Simulation summary

rev-vdW-DF2 gives SiH$_3$Cl on Si-terminated MnP-type RhSi(011) (cell axes b < a < c) pre-covered with 8.8 Cl/nm² (slab cell with a surface area of 1.58 nm²) an adsorbate Si–H bond length of 1.49 Å and an adsorbate Si–Cl bond length of 2.08 Å.
harmonic transition-state theory on rev-vdW-DF2 predicts that the reaction SiH(CH3)3* → Si(CH3)3* + H* on Mo(110) precovered with 10.7 Si per nm² (1.12 nm² cell) (remark: this method missed its lab check on clean surfaces' barriers; may be too fast, as any rise to the separated fragments isn't counted) has a base-10 logarithm of the forward reaction rate constant in s⁻¹ at 200 °C of 10.7, a base-10 logarithm of the forward reaction rate constant in s⁻¹ at 300 °C of 10.9, a base-10 logarithm of the forward reaction rate constant in s⁻¹ at 400 °C of 11.1 and a log10 of the reaction probability per incident gas molecule at 300 °C of -1.0.
r²SCAN + Landauer transport predicts that the (31$\bar{4}$1) twinning boundary in Hf (hcp) (remark: this method missed its lab check) has a specific resistance of 3.22 fΩ m², an average probability of electron reflection of 62.4 % and an areal Landauer conductance of 0.1936 ×10¹⁵ S/m².
optB88-vdW//rev-vdW-DF2 predicts that the reaction RhF6* → RhF5* + F* on Rh(111) precovered with 7.9 CO per nm² (1.01 nm² cell) (remark: the same calculation in rev-vdW-DF2 missed its lab check on clean surfaces' barriers; it binds differently on the clean surface) has a transition-state energy relative to that on the clean surface, both referenced to the gas phase of 1.20 eV.
LDA on r²SCAN+rVV10 geometries predicts that Cr substituting for Ga at the 180° domain wall on (21$\bar{3}$0) in wurtzite GaN (IDB* wall with one kink per 2.5 unit cells, moving by kink propagation, q = 0, wall area per defect 87 Å²) (remark: not checked against measurements; one structure has almost no gap) has a barrier to the wall stepping through the defect in the more favourable direction of 0.986 eV, an energy barrier for the domain wall to step through the defect in the harder direction of 1.007 eV, an overall energy barrier for the domain wall to pass the defect, easier direction of 1.449 eV and a maximum cumulative energy rise as the domain wall passes the defect, harder direction of 1.453 eV.
r²SCAN with HSE06 band edges + a polaron self-interaction correction predicts that Li on B's site in Al7BN8 (Cm) (an ordered alloy) (remark: the host's gap may be too narrow) has an E(1-/2-) - E$_{VBM}$ of 1.75 eV and an E$_{CBM}$ - E(1-/2-) of 3.33 eV.
RPBE on r²SCAN geometries predicts that Ni on W's site in amorphous Ni55W45 (mean over sites) (remark: not checked against measurements; a learned potential made the glass; only 1 site gave a value) has an E$_f$ of the substitutional defect relative to bulk Ni and bulk W of 0.26 eV.
r²SCAN+rVV10 with HSE06 band edges + a hydrogenic model with r²SCAN's band mass predicts that an Ir substitutional on Pb in rock-salt lead selenide (remark: spin-orbit coupling matters here, and is left out; less sure for a partly filled d or f shell; this method missed its lab check) has an E(1+/0) - E$_{VBM}$ of 0.72 eV and an E$_{CBM}$ - E(1+/0) of 0.00 eV.
DFT-r2SCAN predicts that F at the N site near the SiO$_2$-on-GaN polar-face interfaces (depth 3.2 Å in the GaN, Ga-polar (0001) face against SiO$_2$, interface 1) (remark: one site in one model; the same calculation in HSE06 missed its lab check) has an E$_t$ − E$_v$ (+2/0), GaN of 1.94 eV.
HSE06 ΔSCF predicts that an O atom (bonded to 2 Si at 1.63 to 1.66 Å with an angle of 133°; 3.6 Å from the defect's centre; 0.8 Å into the amorphous SiO2 from the Si/SiO2 interface at the channel's upper face) at a Si dangling bond (backed by three Si) (charge 0; spin moment 1 μB; 0.5 Å into the Si from the Si/SiO2 interface at the channel's upper face) in a stack of (001) silicon with Al$_2$O$_3$ over an interlayer of SiO$_2$ (remark: atoms' shifts narrowly missed their lab check; one small model of the interface; the mean of any spin-split line) has an E$_B$(O 1s) − mean E$_B$(O 1s, interior of defect-free a-SiO$_2$ on the upper channel face) of -1.07 eV.
DD-r²SCAN gives the Sr-Ge pair (Sr$_{\mathrm{Zr}}$–Ge$_{\mathrm{Zr}}$) in monoclinic zirconia (#14) (lowest-energy configuration for each charge state) (remark: the pair may not be bound; not checked against measurements) an algebraically smallest eigenvalue of P$_{ij}$, the elastic dipole tensor, in the -4 charge state with E$_F$ at the valence-band edge (positive if the crystal expands) of 21.6 eV, an intermediate principal double-force moment of the defect (elastic dipole, positive = expansive), charge -4, Fermi level at the top of the valence band of 30.3 eV and a maximum principal elastic dipole, charge -4, E$_F$ − E$_{VBM}$ = 0 (positive for expansion) of 46.5 eV.
TASK predicts that V_Al near the SiO$_2$/Al$_{0.25}$Ga$_{0.75}$N interface on the polar faces of Al$_{0.25}$Ga$_{0.75}$N (Al$_{0.25}$Ga$_{0.75}$N side of interface 1 (metal face (0001), against SiO$_2$), 3.1 Å deep, coordinated by 4 N) (remark: one site in one model; a metastable level in HSE06; the defect moves or rebonds away from this site; a broken-symmetry spin state; the same calculation in HSE06 missed its lab check) has an E$_t$ − E$_v$ (+2/+1), Al$_{0.25}$Ga$_{0.75}$N of 0.10 eV.
RPBE gives Zn substituting for Ir at the Σ3 (111)[1$\bar{1}$0] symmetric tilt grain boundary in IrAl with the CsCl structure (1 solute atom per 0.62 nm²) (remark: not checked against measurements; the fracture surfaces are metastable) a free-surface minus interface segregation energy per solute atom (Rice-Wang, negative = embrittling), with the most stable site on either fracture surface of -1.53 eV.
HSE06-D3(BJ)//r²SCAN+rVV10 gives the etch step *Sn + *OH + HCl(g) → *Sn-Cl + H2O(g) (HCl turning OH into H2O; once the site has reacted with 1 HCl) on bare rutile SnO$_2$(110) slab (A$_{cell}$ = 1.29 nm²) (remark: not checked against measurements; a better way to the gas may need less; no saddle was found; sensitive to the slab's thickness) an overall activation barrier including desorption (largest uphill energy difference from any state to a later one) of 2.09 eV.
DFT-HSE06 gives the Al-Al pair (Al$_{\mathrm{Hf}}$–Al$_{\mathrm{Hf}}$) in monoclinic hafnium oxide (μ$_{tot}$(q = -1) = 1 μB, μ$_{tot}$(q = -2) = 0 μB, q = -2 in a metastable atomic configuration) (remark: one charge is never the lowest (negative U)) an E(1-/2-) - E$_{VBM}$ of 1.27 eV and an E$_{CBM}$ - E(1-/2-) of 4.45 eV.
DFT-r2SCAN predicts that interstitial Fe in diamond-cubic germanium (uncharged, 2 unpaired e⁻) (remark: sensitive to a small gap between the defect's levels) has a Fe–Ge stretching force constant for the 4 nearest Ge neighbors of 2.5 eV/Å² and a k$_{stretch}$(Fe–Ge) for the 5th–10th nearest Ge of 0.9 eV/Å².